Formula  Space group  System  lab value  Functional  Remark  Result
β1-K2UF6  -  -  -  r2SCAN+U  -  formation energy -3.66 eV per atom
BaTmFe4O7  P2_1  -  -  r2SCAN+U and HSE06  signs depend on the cell's orientation  piezoelectric stress coefficient (e14) -0.26 C/m²; piezoelectric stress coefficient (e16) 0.62 C/m²; piezoelectric stress coefficient (e21) 0.49 C/m²; piezoelectric stress coefficient (e22) 0.04 C/m²; piezoelectric stress coefficient (e23) -0.49 C/m²; piezoelectric stress coefficient (e25) -0.45 C/m²
ZrGe  Pnma  -  -  r2SCAN meta-GGA  -  highest phonon energy 32 meV
Cu2HgGeSeS3  Cm  -  -  r2SCAN meta-GGA  -  volume 20.7 Å³ per atom
Mg2BN2Br  C2/c  at 300 K  -  r2SCAN meta-GGA  -  lattice thermal conductivity (a) 4.6 W/(m K); lattice thermal conductivity (b) 4.5 W/(m K); lattice thermal conductivity (c) 4.1 W/(m K)
Hg3HfSe2Cl6  P21/c  -  -  r2SCAN+rVV10  -  mean phonon frequency (Hg) 71 cm-1; mean phonon frequency (Hf) 120 cm-1; mean phonon frequency (Se) 169 cm-1; mean phonon frequency (Cl) 161 cm-1
ZnSnAsP  I2_12_12_1  electrons in the conduction band  -  HSE06 + SOC  -  highest power factor over relaxation time (300 K) 11 ×10¹⁰ W/(m K² s); highest power factor over relaxation time (600 K) 39 ×10¹⁰ W/(m K² s); highest power factor over relaxation time (900 K) 76 ×10¹⁰ W/(m K² s)
SmTaO4  P2/c  -  -  r2SCAN meta-GGA  -  rms displacement along one axis at 298 K (Sm) 0.062 Å; rms displacement along one axis at 298 K (Ta) 0.056 Å; rms displacement along one axis at 298 K (O) 0.077 Å
CaC2O2N2  R3c  electrons in the conduction band  -  HSE06 + SOC  -  Seebeck coefficient at 900 K (doping 1e+18 per cm³) -796 μV/K; Seebeck coefficient at 900 K (doping 1e+19 per cm³) -597 μV/K; Seebeck coefficient at 900 K (doping 1e+20 per cm³) -398 μV/K; Seebeck coefficient at 900 K (doping 1e+21 per cm³) -198 μV/K
La2B8O15  P2/c  -  -  r2SCAN meta-GGA  -  hole Frohlich coupling 7.39; mean longitudinal polar phonon 73 meV
EuSbO4  P2_1/c  -  -  r2SCAN meta-GGA  -  rms displacement along one axis at 0 K (Eu) 0.031 Å; rms displacement along one axis at 0 K (Sb) 0.028 Å; rms displacement along one axis at 0 K (O) 0.055 Å
stannite Cu2ZnSiTe4  -  -  -  r2SCAN meta-GGA  -  Frohlich coupling (hole) 0.16; Frohlich coupling (electron) 0.12
Ag2BiScS4  P2/m  electrons  -  HSE06 + SOC  -  Seebeck coefficient at 600 K (doping 1e+18 per cm³) -585 μV/K; Seebeck coefficient at 600 K (doping 1e+19 per cm³) -390 μV/K; Seebeck coefficient at 600 K (doping 1e+20 per cm³) -218 μV/K; Seebeck coefficient at 600 K (doping 1e+21 per cm³) -97 μV/K
TeO3  P6_322  -  -  r2SCAN meta-GGA  -  electronic permittivity 4.95; ionic permittivity 8.23; refractive index 2.22; birefringence 0.052; reflectance below the gap 0.144; electronic polarisability 5.95 Å³ per formula unit
AgBiTe2  R-3m  -  -  r2SCAN+rVV10  -  highest mode slope 2.6 cm-1/GPa; highest mode Gruneisen parameter 1.20; least Gruneisen parameter of modes from 50 cm-1 1.2; bulk modulus 56 GPa
SrSnS3  Pnma  positive charge carriers (holes)  -  r2SCAN + SOC  The undoped crystal's own electrons and holes change the coefficient by 10 μV/K or more up to 10¹⁸ per cm³ at 900 K, and the second set's often at heavier doping and lower temperature too. Those values hang on the gap, and on giving electrons and holes the same relaxation time. r2SCAN usually makes a gap too narrow. HSE06 gives these bands a gap of 1.61 eV  Seebeck coefficient at 900 K (doping 1e+18 per cm³) 577 μV/K; Seebeck coefficient at 900 K (doping 1e+19 per cm³) 524 μV/K; Seebeck coefficient at 900 K (doping 1e+20 per cm³) 328 μV/K; Seebeck coefficient at 900 K (doping 1e+21 per cm³) 136 μV/K
CaZnPF  P4/nmm  at 600 K  -  r2SCAN meta-GGA  -  median free path (heat carriers) 8.5 nm; median speed (heat carriers) 2.6 km/s; median lifetime (heat carriers) 3.4 ps
Be2SeS  P-4m2  holes  -  r2SCAN + SOC  -  highest power factor over relaxation time (300 K) 9.2 ×10¹⁰ W/(m K² s); highest power factor over relaxation time (600 K) 34 ×10¹⁰ W/(m K² s); highest power factor over relaxation time (900 K) 69 ×10¹⁰ W/(m K² s)
BaSb  P-62m  -  -  r2SCAN + SOC  The undoped crystal's own electrons and holes change the coefficient by 10 μV/K or more up to 10¹⁹ per cm³ at 600 K and up to 10²⁰ at 900 K, and the second set's often at heavier doping and lower temperature too. Those values, of which some even have their sign reversed, hang on the gap, and on giving electrons and holes the same relaxation time. r2SCAN usually makes a gap too narrow. HSE06 gives these bands a gap of 0.51 eV  undoped carriers of each sign (300 K) 4.5e+16 per cm³; undoped carriers of each sign (600 K) 2.5e+18 per cm³; undoped carriers of each sign (900 K) 1.4e+19 per cm³
Si  -  -  -  r2SCAN meta-GGA  -  specific heat at 300 K 0.706 J/(g K)
Zn3CrN4  Pmn2_1  -  -  r2SCAN meta-GGA  -  formation energy -0.27 eV per atom
Cu2ZnSnSeS3  P1  -  -  r2SCAN meta-GGA  signs depend on the cell's orientation  piezoelectric strain coefficient (d21) -0.7 pC/N; piezoelectric strain coefficient (d22) 0.2 pC/N; piezoelectric strain coefficient (d23) 0.0 pC/N; piezoelectric strain coefficient (d24) 1.2 pC/N; piezoelectric strain coefficient (d25) 3.1 pC/N; piezoelectric strain coefficient (d26) -0.3 pC/N
orthorhombic Mo2C  -  -  linear thermal expansion coefficient = 7.8 10⁻⁶/K (β, orthorhombic)  r2SCAN meta-GGA  -  mean linear thermal expansion (100 K) 2.6 ppm/K; mean linear thermal expansion (200 K) 4.3 ppm/K; mean linear thermal expansion (300 K) 5.2 ppm/K; mean linear thermal expansion (400 K) 5.7 ppm/K; mean linear thermal expansion (500 K) 6.0 ppm/K; mean linear thermal expansion (700 K) 6.3 ppm/K
Ba4Zr3O10  I4/mmm  T = 300 K  -  r2SCAN meta-GGA  -  lattice thermal conductivity within one 100 nm grain (a) 3.2 W/(m K); lattice thermal conductivity within one 100 nm grain (b) 3.2 W/(m K); lattice thermal conductivity within one 100 nm grain (c) 1.5 W/(m K)